{"formula": "La2TiPt3Si4", "sg": "P-4m2", "xc": "DFT (r2SCAN)", "N_5d(E_F) of La in states/(eV·La atom)": 0.39, "N_4f(E_F) of La in states/(eV·La atom)": 0.060, "N_3d(E_F) of Ti in states/(eV·Ti atom)": 1.03, "N_5d(E_F) of Pt in states/(eV·Pt atom)": 0.19, "N_3p(E_F) of Si in states/(eV·Si atom)": 0.22}
{"formula": "SrAu6Ge", "sg": "R-3m", "xc": "DFT (r2SCAN)", "N_4d(E_F) of Sr in states/(eV·Sr atom)": 0.28, "N_5d(E_F) of Au in states/(eV·Au atom)": 0.083, "N_4s(E_F) of Ge in states/(eV·Ge atom)": 0.091, "N_4p(E_F) of Ge in states/(eV·Ge atom)": 0.62}
{"formula": "Sc3Ga3Al", "sg": "C2/m", "xc": "DFT (r2SCAN)", "N_3d(E_F) of Sc in states/(eV·Sc atom)": 0.83, "N_4s(E_F) of Ga in states/(eV·Ga atom)": 0.025, "N_4p(E_F) of Ga in states/(eV·Ga atom)": 0.23, "N_3p(E_F) of Al in states/(eV·Al atom)": 0.20}
{"formula": "Sc2GeN", "sg": "R-3m", "xc": "DFT (r2SCAN)", "N_3d(E_F) of Sc in states/(eV·Sc atom)": 0.40, "N_4s(E_F) of Ge in states/(eV·Ge atom)": 0.010, "N_4p(E_F) of Ge in states/(eV·Ge atom)": 0.18, "N_2p(E_F) of N in states/(eV·N atom)": 0.018}
{"formula": "Ca2NiCuSn4", "sg": "Amm2", "xc": "DFT (r2SCAN)", "N_3d(E_F) of Ca in states/(eV·Ca atom)": 0.26, "N_3d(E_F) of Ni in states/(eV·Ni atom)": 0.44, "N_3d(E_F) of Cu in states/(eV·Cu atom)": 0.12, "N_5s(E_F) of Sn in states/(eV·Sn atom)": 0.048, "N_5p(E_F) of Sn in states/(eV·Sn atom)": 0.34}
{"formula": "ScMgCu4Zn2", "sg": "P4/mmm", "xc": "DFT (r2SCAN)", "N_3d(E_F) of Sc in states/(eV·Sc atom)": 1.09, "N_3d(E_F) of Cu in states/(eV·Cu atom)": 0.091, "N_3d(E_F) of Zn in states/(eV·Zn atom)": 0.007}
{"formula": "Ag4Zn", "sg": "R-3m", "xc": "DFT (r2SCAN)", "N_4d(E_F) of Ag in states/(eV·Ag atom)": 0.035, "N_3d(E_F) of Zn in states/(eV·Zn atom)": 0.005}
{"formula": "La3Y2Bi3", "sg": "P63/mcm", "xc": "r2SCAN+rVV10", "N_5d(E_F) of La in states/(eV·La atom)": 0.91, "N_4f(E_F) of La in states/(eV·La atom)": 0.075, "N_4d(E_F) of Y in states/(eV·Y atom)": 1.05, "N_6s(E_F) of Bi in states/(eV·Bi atom)": 0.006, "N_6p(E_F) of Bi in states/(eV·Bi atom)": 0.073}
{"formula": "Sr2IrPd3Ge4", "sg": "P-4m2", "xc": "DFT (r2SCAN)", "N_4d(E_F) of Sr in states/(eV·Sr atom)": 0.36, "N_5d(E_F) of Ir in states/(eV·Ir atom)": 0.76, "N_4d(E_F) of Pd in states/(eV·Pd atom)": 0.28, "N_4s(E_F) of Ge in states/(eV·Ge atom)": 0.042, "N_4p(E_F) of Ge in states/(eV·Ge atom)": 0.42}
{"formula": "LaRuGe3", "sg": "I4mm", "xc": "DFT (r2SCAN)", "N_5d(E_F) of La in states/(eV·La atom)": 0.27, "N_4f(E_F) of La in states/(eV·La atom)": 0.10, "N_4d(E_F) of Ru in states/(eV·Ru atom)": 0.66, "N_4s(E_F) of Ge in states/(eV·Ge atom)": 0.050, "N_4p(E_F) of Ge in states/(eV·Ge atom)": 0.22}
{"formula": "Zr4PdC2", "sg": "Cmcm", "xc": "DFT (r2SCAN)", "N_4d(E_F) of Zr in states/(eV·Zr atom)": 0.64, "N_4d(E_F) of Pd in states/(eV·Pd atom)": 0.21, "N_2p(E_F) of C in states/(eV·C atom)": 0.11}
{"formula": "Ba4Pd3NbO12", "sg": "R-3m", "xc": "DFT (r2SCAN)", "N_5d(E_F) of Ba in states/(eV·Ba atom)": 0.021, "N_4d(E_F) of Pd in states/(eV·Pd atom)": 0.51, "N_4d(E_F) of Nb in states/(eV·Nb atom)": 0.18, "N_2p(E_F) of O in states/(eV·O atom)": 0.12}
{"formula": "Hf2Zr3Cu3", "sg": "Immm", "xc": "DFT (r2SCAN)", "N_5d(E_F) of Hf in states/(eV·Hf atom)": 0.79, "N_4d(E_F) of Zr in states/(eV·Zr atom)": 1.02, "N_3d(E_F) of Cu in states/(eV·Cu atom)": 0.15}
{"formula": "Mg2IrPt", "sg": "P4/mmm", "xc": "DFT (r2SCAN)", "N_5d(E_F) of Ir in states/(eV·Ir atom)": 0.52, "N_5d(E_F) of Pt in states/(eV·Pt atom)": 0.24}
{"formula": "LiSmGe2", "sg": "Pnma", "xc": "DFT (r2SCAN)", "N_5d(E_F) of Sm in states/(eV·Sm atom)": 0.69, "N_4s(E_F) of Ge in states/(eV·Ge atom)": 0.024, "N_4p(E_F) of Ge in states/(eV·Ge atom)": 0.22}
{"formula": "Sr2Pt2Bi", "sg": "C2/c", "xc": "r2SCAN+rVV10", "N_4d(E_F) of Sr in states/(eV·Sr atom)": 0.30, "N_5d(E_F) of Pt in states/(eV·Pt atom)": 0.41, "N_6s(E_F) of Bi in states/(eV·Bi atom)": 0.019, "N_6p(E_F) of Bi in states/(eV·Bi atom)": 0.67}
{"formula": "ZrTi2N4", "sg": "Cmcm", "xc": "DFT (r2SCAN)", "N_4d(E_F) of Zr in states/(eV·Zr atom)": 0.031, "N_3d(E_F) of Ti in states/(eV·Ti atom)": 0.053, "N_2p(E_F) of N in states/(eV·N atom)": 0.070}
{"formula": "Mn3Ir", "sg": "P21/m", "xc": "DFT (r2SCAN)", "N_3d(E_F) of Mn in states/(eV·Mn atom)": 0.42, "N_5d(E_F) of Ir in states/(eV·Ir atom)": 0.32}
{"formula": "SrMg2Pt3", "sg": "P6/mmm", "xc": "DFT (r2SCAN)", "N_4d(E_F) of Sr in states/(eV·Sr atom)": 0.46, "N_5d(E_F) of Pt in states/(eV·Pt atom)": 0.25}
{"formula": "Y2Zn6Sn3", "sg": "P-62m", "xc": "DFT (r2SCAN)", "N_4d(E_F) of Y in states/(eV·Y atom)": 0.49, "N_3d(E_F) of Zn in states/(eV·Zn atom)": 0.005, "N_5s(E_F) of Sn in states/(eV·Sn atom)": 0.014, "N_5p(E_F) of Sn in states/(eV·Sn atom)": 0.14}
{"formula": "Hf2MnGe2", "sg": "C2/m", "xc": "DFT (r2SCAN)", "N_5d(E_F) of Hf in states/(eV·Hf atom)": 0.44, "N_3d(E_F) of Mn in states/(eV·Mn atom)": 0.51, "N_4s(E_F) of Ge in states/(eV·Ge atom)": 0.007, "N_4p(E_F) of Ge in states/(eV·Ge atom)": 0.078}
{"formula": "La2Ir3PtGe4", "sg": "P-4m2", "xc": "DFT (r2SCAN)", "N_5d(E_F) of La in states/(eV·La atom)": 0.56, "N_4f(E_F) of La in states/(eV·La atom)": 0.065, "N_5d(E_F) of Ir in states/(eV·Ir atom)": 0.48, "N_5d(E_F) of Pt in states/(eV·Pt atom)": 0.40, "N_4s(E_F) of Ge in states/(eV·Ge atom)": 0.026, "N_4p(E_F) of Ge in states/(eV·Ge atom)": 0.31}
{"formula": "ScZr2InC", "sg": "P4/mmm", "xc": "DFT (r2SCAN)", "N_3d(E_F) of Sc in states/(eV·Sc atom)": 0.52, "N_4d(E_F) of Zr in states/(eV·Zr atom)": 0.80, "N_5s(E_F) of In in states/(eV·In atom)": 0.001, "N_5p(E_F) of In in states/(eV·In atom)": 0.020, "N_2p(E_F) of C in states/(eV·C atom)": 0.057}
{"formula": "Cr5Ge3", "sg": "I4/mcm", "xc": "DFT (r2SCAN)", "N_3d(E_F) of Cr in states/(eV·Cr atom)": 0.71, "N_4s(E_F) of Ge in states/(eV·Ge atom)": 0.074, "N_4p(E_F) of Ge in states/(eV·Ge atom)": 0.32}